First-principles data

At the DD-RSH-CAM level, CsKTeF6 (P312) (+3.6% shear strain between [0001] and [11-20]) shows a calculated band gap of 8.46 eV.
According to SOGGA, lithium tin trichloride (Pm, #6) has a calculated band gap of 2.94 eV.
According to sX-LDA, ordered YAs$_{0.5}$P$_{0.5}$ (P4/mmm, #123) has a calculated band gap of 0.00 eV.
At the DFT-PBEsol level, CrPbCs$_2$Cl$_6$ (Fm$\bar{3}$m, #225) (ferromagnetic) shows a calculated band gap of 0.00 eV.
According to HISS, AuDyPd₄ (F4̄3m) (remark: doubtful: the cell isn't fully relaxed) has a calculated band gap of 0.00 eV.
According to DFT-r2SCAN, Al$_2$In$_3$As$_2$Sb$_3$ (Cm, #8) ((001) biaxial strain, ε = +2%) has a calculated band gap of 0.44 eV.
At the r2SCAN0 level, PdSrBr$_6$ (R$\bar{3}$m, #166) shows a calculated band gap of 1.95 eV.
At the B3PW91 level, ZrHf$_4$SSe$_9$ (Cm, #8) shows a calculated band gap of 1.49 eV.